amorphous In-Ga mixed oxide with a molar In-to-Ga ratio of 1:2, Ga atom (bonded to 4 O; 3.64 Å from the defect) at an O vacancy holding two H (charge 0; as two H on metals; the missing O was bonded to 3 Ga; nearest metals Ga at 1.9 Å, Ga at 2.3 Å, Ga at 2.7 Å, Ga at 3.0 Å and Ga at 3.3 Å) / r2SCAN (remark: not checked against measurements; a learned potential made the glass; includes a lasting rearrangement of the glass; with the core hole its sign may differ) / initial-state gallium 1s core-electron binding energy minus its mean value in the film without defects -0.28 eV / initial-state Ga 1s core-level binding energy shift relative to the same atom in the defect-free structure -0.03 eV
amorphous Ga-Zn mixed oxide with a molar Ga-to-Zn ratio of 2:1, Ga atom (bonded to 4 O; 3.86 Å from the defect) at interstitial H (charge -1; as a hydroxyl; nearest metals Zn at 2.3 Å, Ga at 2.4 Å, Zn at 2.9 Å, Ga at 2.9 Å and Ga at 3.1 Å) / r2SCAN (remark: not checked against measurements; a learned potential made the glass; metals trap two of the electrons; includes a lasting rearrangement of the glass; without the cell's charged background, about 0.2 eV higher per unit of positive charge; with the core hole its sign may differ) / initial-state gallium 1s core-electron binding energy minus its mean value in the film without defects 0.11 eV / initial-state Ga 1s core-level binding energy shift relative to the same atom in the defect-free structure -0.51 eV
amorphous Ga-Zn mixed oxide with a molar Ga-to-Zn ratio of 1:1, Ga atom (bonded to 4 O; 2.58 Å from the defect) at interstitial H (charge +1; as a hydroxyl; nearest metals Zn at 2.3 Å, Ga at 2.6 Å, Ga at 2.6 Å, Zn at 2.6 Å and Zn at 2.7 Å) / r2SCAN (remark: not checked against measurements; a learned potential made the glass; without the cell's charged background, about 0.2 eV higher per unit of positive charge; with the core hole its sign may differ) / initial-state gallium 1s core-electron binding energy minus its mean value in the film without defects 0.17 eV / initial-state Ga 1s core-level binding energy shift relative to the same atom in the defect-free structure 0.33 eV
amorphous Ga-Zn mixed oxide with a molar Ga-to-Zn ratio of 1:5, Ga atom (bonded to 4 O; 3.97 Å from the defect) at an O vacancy (charge 0; the missing O was bonded to 4 Zn; nearest metals Zn at 1.5 Å, Zn at 1.8 Å, Zn at 1.9 Å, Zn at 2.5 Å and Zn at 3.3 Å) / r2SCAN (remark: not checked against measurements; a learned potential made the glass; with the core hole its sign may differ) / initial-state gallium 1s core-electron binding energy minus its mean value in the film without defects -0.10 eV / initial-state Ga 1s core-level binding energy shift relative to the same atom in the defect-free structure 0.06 eV
amorphous In-Ga-Zn-O (In:Ga:Zn = 1:3:6), Ga atom (neighbours O at 1.82, 1.83 and 1.88 Å; H at 1.61 Å; nearest metal Zn at 2.91 Å; 1.61 Å from the defect) at an O vacancy holding two H (charge 0; as two H on metals; the missing O was bonded to 1 Ga and 3 Zn; nearest metals Ga at 1.6 Å, Zn at 2.1 Å, Zn at 2.2 Å, Zn at 2.7 Å and Zn at 3.4 Å) / r2SCAN (remark: not checked against measurements; a learned potential made the glass; with the core hole its sign may differ) / initial-state gallium 1s core-electron binding energy minus its mean value in the film without defects 0.27 eV / initial-state Ga 1s core-level binding energy shift relative to the same atom in the defect-free structure 0.48 eV
a-Ga₂O₃, Ga atom (neighbours O at 1.79, 1.88 and 1.88 Å; H at 1.62 Å; nearest metal Ga at 3.09 Å; 1.62 Å from the defect) at an O vacancy holding one H (charge +1; as H on metal; the missing O was bonded to 3 Ga; nearest metals Ga at 1.9 Å, Ga at 2.0 Å, Ga at 2.4 Å, Ga at 2.8 Å and Ga at 3.6 Å) / r2SCAN (remark: not checked against measurements; a learned potential made the glass; without the cell's charged background, about 0.2 eV higher per unit of positive charge; with the core hole its sign may differ) / initial-state gallium 1s core-electron binding energy minus its mean value in the film without defects 0.31 eV / initial-state Ga 1s core-level binding energy shift relative to the same atom in the defect-free structure 0.40 eV
amorphous In-Ga oxide (In:Ga = 2:1), Ga atom (bonded to 4 O; to 5 O without the defect; 4.00 Å from the defect) at an O vacancy (charge 0; the missing O was bonded to 2 In and 1 Ga; nearest metals In at 1.7 Å, In at 1.9 Å, Ga at 2.0 Å, In at 3.6 Å and In at 3.8 Å) / r2SCAN (remark: not checked against measurements; a learned potential made the glass; with the core hole its sign may differ) / initial-state gallium 1s core-electron binding energy minus its mean value in the film without defects 0.03 eV / initial-state Ga 1s core-level binding energy shift relative to the same atom in the defect-free structure 0.16 eV
amorphous In-Ga-Zn oxide (In:Ga:Zn = 1:4:1), Ga atom (neighbours O at 1.95, 1.97, 2.02, 2.04 and 2.10 Å; H at 1.66 Å; nearest metal Zn at 2.74 Å; 1.66 Å from the defect) at interstitial H (charge -1; as H on metal; nearest metals Ga at 1.7 Å, Zn at 1.8 Å, Ga at 2.8 Å, Ga at 3.0 Å and Ga at 3.1 Å) / r2SCAN (remark: not checked against measurements; a learned potential made the glass; usually not the lowest form at this charge; without the cell's charged background, about 0.2 eV higher per unit of positive charge; with the core hole its sign may differ) / initial-state gallium 1s core-electron binding energy minus its mean value in the film without defects -0.34 eV / initial-state Ga 1s core-level binding energy shift relative to the same atom in the defect-free structure -0.37 eV